Crystal; Method; Remark; Dissociation energy at 0 K [eV]
gas-phase dissociation Ta(NtBu)(OH)3⁻ → Ta(NtBu)(OH)2 + OH⁻; ωB97M-V//ωB97X-D3(BJ); "not checked against measurements; the ion is at best metastable"; 3.39